Calculated properties

PBE+D3(BJ) predicts that L10 AuAg (+3% uniaxial strain along [100]) has a lowest optical phonon at the zone centre (negative if imaginary) of 105.0 cm⁻¹.